formula  system  method  remark  result
isolated neutral Al–Sb atom pair  lowest electronic state found, relative to the separated-atom limit  scalar-relativistic PBE0  not checked against measurements  interaction energy (2 Å apart) 0.285 eV; interaction energy (2.2 Å apart) -1.205 eV; interaction energy (2.4 Å apart) -1.762 eV
isolated neutral Fe–Cd atom pair  lowest electronic state found, relative to the separated-atom limit  scalar-relativistic PBE0  not checked against measurements  interaction energy (1.3 Å apart) 41.94 eV; interaction energy (1.4 Å apart) 28.30 eV; interaction energy (1.5 Å apart) 18.77 eV; interaction energy (1.6 Å apart) 12.48 eV; interaction energy (1.8 Å apart) 5.326 eV; interaction energy (2 Å apart) 2.132 eV
an isolated pair of neutral Ar and Lu atoms  lowest electronic state found, relative to the separate atoms  scalar-relativistic PBE0  not checked against measurements  interaction energy (2.2 Å apart) 1.859 eV; interaction energy (2.4 Å apart) 1.003 eV; interaction energy (2.6 Å apart) 0.573 eV; interaction energy (2.8 Å apart) 0.342 eV; interaction energy (3 Å apart) 0.208 eV; interaction energy (3.25 Å apart) 0.109 eV
isolated neutral Li–Pd atom pair  lowest electronic state found, relative to the separated-atom limit  scalar-relativistic r²SCAN  not checked against measurements  interaction energy (0.35 Å apart) 818.3 eV; interaction energy (0.4 Å apart) 572.7 eV; interaction energy (0.45 Å apart) 409.9 eV; interaction energy (0.5 Å apart) 300.0 eV; interaction energy (0.6 Å apart) 170.4 eV; interaction energy (0.7 Å apart) 101.9 eV
isolated neutral Ga–Nb atom pair  lowest electronic state found, relative to the separated-atom limit  scalar-relativistic Hartree-Fock  not checked against measurements  interaction energy (0.3 Å apart) 8122.4 eV; interaction energy (0.35 Å apart) 5481.5 eV; interaction energy (0.4 Å apart) 3795.4 eV; interaction energy (0.45 Å apart) 2710.4 eV; interaction energy (0.5 Å apart) 2001.2 eV; interaction energy (0.6 Å apart) 1078.2 eV
isolated neutral N–Pd atom pair  lowest electronic state found, relative to the separated-atom limit  scalar-relativistic Hartree-Fock  not checked against measurements  interaction energy (1.6 Å apart) 1.548 eV
isolated neutral Li–Mo atom pair  lowest electronic state found, relative to the separated-atom limit  scalar-relativistic Hartree-Fock  not checked against measurements  interaction energy (1.4 Å apart) 8.199 eV; interaction energy (1.5 Å apart) 6.078 eV; interaction energy (1.6 Å apart) 4.573 eV; interaction energy (1.8 Å apart) 2.628 eV; interaction energy (2 Å apart) 1.468 eV; interaction energy (2.2 Å apart) 0.752 eV
an isolated pair of neutral Be and Sn atoms  lowest electronic state found, relative to the separate atoms  scalar-relativistic r²SCAN  not checked against measurements  interaction energy (0.125 Å apart) 9143.1 eV; interaction energy (0.15 Å apart) 6664.5 eV; interaction energy (0.2 Å apart) 3958.4 eV; interaction energy (0.25 Å apart) 2515.4 eV; interaction energy (0.3 Å apart) 1660.2 eV; interaction energy (0.35 Å apart) 1138.7 eV
isolated neutral H–Cs atom pair  lowest electronic state found, relative to the separated-atom limit  scalar-relativistic r²SCAN  not checked against measurements  interaction energy (1.2 Å apart) 7.771 eV; interaction energy (1.3 Å apart) 5.119 eV; interaction energy (1.4 Å apart) 3.220 eV; interaction energy (1.5 Å apart) 1.828 eV; interaction energy (1.6 Å apart) 0.788 eV; interaction energy (1.8 Å apart) -0.586 eV
isolated neutral Nb–La atom pair  lowest electronic state found, relative to the separated-atom limit  scalar-relativistic ωB97M-V  not checked against measurements  interaction energy (1.4 Å apart) 44.30 eV; interaction energy (1.5 Å apart) 26.74 eV; interaction energy (1.6 Å apart) 15.26 eV; interaction energy (1.8 Å apart) 3.033 eV; interaction energy (2 Å apart) -1.480 eV; interaction energy (2.2 Å apart) -2.622 eV
an isolated pair of neutral Nb and Rh atoms  lowest electronic state found, relative to the separate atoms  scalar-relativistic LDA  not checked against measurements  interaction energy (0.7 Å apart) 890.8 eV; interaction energy (0.8 Å apart) 522.4 eV; interaction energy (0.9 Å apart) 303.8 eV; interaction energy (1 Å apart) 178.3 eV; interaction energy (1.1 Å apart) 105.3 eV; interaction energy (1.2 Å apart) 61.17 eV
an isolated pair of neutral Ti and Ba atoms  lowest electronic state found, relative to the separate atoms  scalar-relativistic Hartree-Fock  not checked against measurements  interaction energy (1.3 Å apart) 59.31 eV; interaction energy (1.4 Å apart) 41.87 eV; interaction energy (1.5 Å apart) 29.84 eV; interaction energy (1.6 Å apart) 21.48 eV; interaction energy (1.8 Å apart) 11.27 eV; interaction energy (2 Å apart) 6.221 eV
isolated neutral Se–Tl atom pair  lowest electronic state found, relative to the separated-atom limit  scalar-relativistic CCSD(T)  not checked against measurements  interaction energy (0.5 Å apart) 3286.4 eV; interaction energy (0.6 Å apart) 1752.4 eV; interaction energy (0.7 Å apart) 1014.1 eV; interaction energy (0.8 Å apart) 615.2 eV; interaction energy (0.9 Å apart) 378.5 eV; interaction energy (1 Å apart) 234.8 eV
isolated neutral Y–Sn atom pair  lowest electronic state found, relative to the separated-atom limit  scalar-relativistic r²SCAN  not checked against measurements  interaction energy (2.2 Å apart) 0.257 eV; interaction energy (2.4 Å apart) -1.066 eV; interaction energy (2.6 Å apart) -1.820 eV
isolated neutral He–Sr atom pair  lowest electronic state found, relative to the separated-atom limit  scalar-relativistic r²SCAN  not checked against measurements  interaction energy (0.07 Å apart) 9115.5 eV; interaction energy (0.1 Å apart) 5342.0 eV; interaction energy (0.125 Å apart) 3713.9 eV; interaction energy (0.15 Å apart) 2695.5 eV; interaction energy (0.2 Å apart) 1556.1 eV; interaction energy (0.25 Å apart) 992.4 eV
isolated neutral Te–La atom pair  lowest electronic state found, relative to the separated-atom limit  scalar-relativistic r²SCAN  not checked against measurements  interaction energy (0.35 Å apart) 10420.2 eV; interaction energy (0.4 Å apart) 7233.5 eV; interaction energy (0.45 Å apart) 5170.4 eV; interaction energy (0.5 Å apart) 3771.2 eV; interaction energy (0.6 Å apart) 2062.2 eV; interaction energy (0.7 Å apart) 1241.5 eV
isolated neutral Xe–Os atom pair  lowest electronic state found, relative to the separated-atom limit  scalar-relativistic r²SCAN  not checked against measurements; lacks spin-orbit coupling, which matters here  interaction energy (3.25 Å apart) -0.054 eV
isolated neutral Al–Ar atom pair  lowest electronic state found, relative to the separated-atom limit  scalar-relativistic CCSD(T)  not checked against measurements  interaction energy (0.45 Å apart) 827.4 eV; interaction energy (0.5 Å apart) 611.7 eV; interaction energy (0.6 Å apart) 356.2 eV; interaction energy (0.7 Å apart) 224.8 eV; interaction energy (0.8 Å apart) 151.7 eV; interaction energy (0.9 Å apart) 106.8 eV
isolated neutral Ti–V atom pair  lowest electronic state found, relative to the separated-atom limit  scalar-relativistic CCSD(T)  not checked against measurements  interaction energy (0.6 Å apart) 532.6 eV; interaction energy (0.7 Å apart) 286.1 eV; interaction energy (0.8 Å apart) 163.5 eV; interaction energy (0.9 Å apart) 98.37 eV; interaction energy (1 Å apart) 58.52 eV; interaction energy (1.1 Å apart) 34.44 eV
an isolated pair of neutral Li and Pt atoms  lowest electronic state found, relative to the separate atoms  scalar-relativistic LDA  not checked against measurements  interaction energy (0.125 Å apart) 9656.5 eV; interaction energy (0.15 Å apart) 6856.9 eV; interaction energy (0.2 Å apart) 3785.1 eV; interaction energy (0.25 Å apart) 2311.3 eV; interaction energy (0.3 Å apart) 1516.4 eV; interaction energy (0.35 Å apart) 1036.8 eV
an isolated pair of neutral Kr and Ta atoms  lowest electronic state found, relative to the separate atoms  scalar-relativistic r²SCAN  not checked against measurements  interaction energy (0.8 Å apart) 545.9 eV; interaction energy (0.9 Å apart) 340.8 eV; interaction energy (1 Å apart) 218.3 eV
isolated neutral F–Nb atom pair  lowest electronic state found, relative to the separated-atom limit  scalar-relativistic PBE0  not checked against measurements  interaction energy (1.1 Å apart) 25.38 eV; interaction energy (1.2 Å apart) 13.12 eV; interaction energy (1.3 Å apart) 5.317 eV; interaction energy (1.4 Å apart) 0.467 eV; interaction energy (1.5 Å apart) -2.403 eV; interaction energy (1.6 Å apart) -4.211 eV
an isolated pair of neutral K and Ir atoms  lowest electronic state found, relative to the separate atoms  scalar-relativistic LDA  not checked against measurements; lacks spin-orbit coupling, which matters here  interaction energy (1.6 Å apart) 4.804 eV; interaction energy (1.8 Å apart) 0.100 eV; interaction energy (2 Å apart) -1.349 eV; interaction energy (2.2 Å apart) -2.125 eV
isolated neutral He–Ni atom pair  lowest electronic state found, relative to the separated-atom limit  scalar-relativistic PBE0  not checked against measurements  interaction energy (2 Å apart) 0.237 eV; interaction energy (2.2 Å apart) 0.156 eV; interaction energy (2.4 Å apart) 0.099 eV; interaction energy (2.6 Å apart) 0.060 eV; interaction energy (2.8 Å apart) 0.034 eV
isolated neutral Mn–Br atom pair  lowest electronic state found, relative to the separated-atom limit  scalar-relativistic Hartree-Fock  not checked against measurements  interaction energy (2 Å apart) -0.968 eV
isolated neutral Hf–Pb atom pair  lowest electronic state found, relative to the separated-atom limit  scalar-relativistic LDA  not checked against measurements; lacks spin-orbit coupling, which matters here  interaction energy (1.2 Å apart) 138.5 eV; interaction energy (1.3 Å apart) 91.33 eV; interaction energy (1.4 Å apart) 60.21 eV; interaction energy (1.5 Å apart) 39.33 eV; interaction energy (1.6 Å apart) 25.18 eV; interaction energy (1.8 Å apart) 9.117 eV
an isolated pair of neutral Cr and Pt atoms  lowest electronic state found, relative to the separate atoms  scalar-relativistic PBE0  not checked against measurements  interaction energy (0.7 Å apart) 716.6 eV; interaction energy (0.8 Å apart) 408.0 eV; interaction energy (0.9 Å apart) 240.1 eV
isolated neutral Br–Au atom pair  lowest electronic state found, relative to the separated-atom limit  scalar-relativistic Hartree-Fock  not checked against measurements  interaction energy (0.35 Å apart) 9457.7 eV; interaction energy (0.4 Å apart) 6521.3 eV; interaction energy (0.45 Å apart) 4603.1 eV; interaction energy (0.5 Å apart) 3274.4 eV; interaction energy (0.6 Å apart) 1734.7 eV; interaction energy (0.7 Å apart) 997.5 eV
isolated neutral Kr–In atom pair  lowest electronic state found, relative to the separated-atom limit  scalar-relativistic PBE0  not checked against measurements  interaction energy (1.3 Å apart) 63.56 eV; interaction energy (1.4 Å apart) 44.08 eV; interaction energy (1.5 Å apart) 30.79 eV; interaction energy (1.6 Å apart) 21.60 eV; interaction energy (1.8 Å apart) 10.77 eV; interaction energy (2 Å apart) 5.464 eV
isolated neutral Ca–Ta atom pair  lowest electronic state found, relative to the separated-atom limit  scalar-relativistic ωB97M-V  not checked against measurements  interaction energy (0.7 Å apart) 613.3 eV; interaction energy (0.8 Å apart) 367.3 eV; interaction energy (0.9 Å apart) 225.7 eV
an isolated pair of neutral F and K atoms  lowest electronic state found, relative to the separate atoms  scalar-relativistic Hartree-Fock  not checked against measurements  interaction energy (0.4 Å apart) 818.5 eV; interaction energy (0.45 Å apart) 619.1 eV; interaction energy (0.5 Å apart) 469.0 eV; interaction energy (0.6 Å apart) 260.9 eV; interaction energy (0.7 Å apart) 147.5 eV; interaction energy (0.8 Å apart) 86.43 eV
isolated neutral Na–P atom pair  lowest electronic state found, relative to the separated-atom limit  scalar-relativistic LDA  not checked against measurements  interaction energy (0.1 Å apart) 12182.4 eV; interaction energy (0.125 Å apart) 8550.2 eV; interaction energy (0.15 Å apart) 6308.8 eV; interaction energy (0.2 Å apart) 3730.2 eV; interaction energy (0.25 Å apart) 2349.3 eV; interaction energy (0.3 Å apart) 1557.2 eV